Computed values

LaThN₂ [R-3m, No. 166]
functional: r²SCAN
volumetric mass density: 9.24 g/cc
E_compound − E_competing phases: -12 meV/atom
cohesive energy of the solid: 6.56 eV per atom
density of states at the Fermi level: 0.33 per eV per atom

CaYRuH₆ [F-43m, No. 216]
functional: r²SCAN
shear modulus: 43 GPa
Young's modulus of elasticity: 109 GPa

LiYS₂ (10-14) surface [R-3m, No. 166]
functional: r2SCAN+rVV10
surface energy σ: 0.7 J m-2

(C₅H₉N₂)(HF₂) [P2₁/m, No. 11]
functional: diffusion Monte Carlo on cohesion (with LDA's fixed nodes)
E_coh (DMC): 4.28 eV per atom